DFT results

Ge3C in No. 44; DFT-PBEsol; ΔH_f 0.63 eV per atom
RbLi2InCl6 in No. 148; r2SCAN+rVV10; average volume per atom 27.2 A^3/atom
MgYNiCu in F-43m, neutral Cu vacancy, 32-atom cell; DFT-r2SCAN; electronic density of states near the Fermi level (within about 0.4 eV) 0.656 states/eV per atom
theta-Al2Cu, Ni_{Al} defect, 25% Ni substitution; DFT-HSE06; electronic density of states near the Fermi level (within about 0.4 eV) 0.308 states/eV per atom
ZnAlSbTe in No. 160; DFT-HSE06; average volume per atom 29.2 A^3/atom
B2 IrAl in Pm-3m, Co substituting for Al, 1 in 16; DFT-PBEsol; ΔE_sub 2.15 eV
V2NiAu in P4/mmm, neutral V-on-Au antisite, 32-atom cell, from the pure elements; DFT-r2SCAN; defect formation enthalpy ΔH_f 0.37 eV
Ba2CuZn in R3m, (11-20) surface, 4.5 Å film; r2SCAN+SOC; work function φ 2.43 eV